| Formula | Case | Method | Remark | Surface-normal component of the infrared intensity per cell [km/mol] |
|---|---|---|---|---|
| hydroxylated α-cristobalite SiO2(101) (single silanols, 4.9 OH/nm²) | band of the Si-O stretch of OH bonded to Hf and Si (mixed with the bend of OH bonded to Si; motion of the slab's own bonds; 2 modes per cell) at the reacting site after the step O-HfCl3* + H2 → O-HfHCl2* + HCl (earlier: HfCl4 binds at O-H and loses Cl as HCl), 1.6 nm² surface cell | rev-vdW-DF2 | not checked against measurements; the product may have lower forms; less sure, as it couples to atoms that were held | 17 |
| clean silicon (100) surface with p(2×2) dimer buckling | band of the rock of CH3 bonded to N (mixed with the bend of CH bonded to two C and Hf; antisymmetric N-C stretch of CH3 bonded to N; the 2nd highest in wavenumber of 3 such; 8 modes per cell) at the reacting site after the step HfCp(NMe2)3 → Hf(C5H5)(NMe2)2* + NMe2*, 1.2 nm² surface cell | rev-vdW-DF2 | not checked against measurements; the product may have lower forms | 1.9 |